Q: What does HSE give for ScIn2(BO3)3 [P-3c1]?
A: The computed minimum direct energy gap is 5.79 eV, the computed E_g^SOC is 5.40 eV, the D_calc is 4.84 g/cm³ and the E_hull (compound itself excluded from the hull) is -1 meV atom⁻¹.